crystal  symmetry  method  volume per atom [Å3/atom]
B₅N₃AsP  Amm2  GFN1-xTB (tight binding)  10.4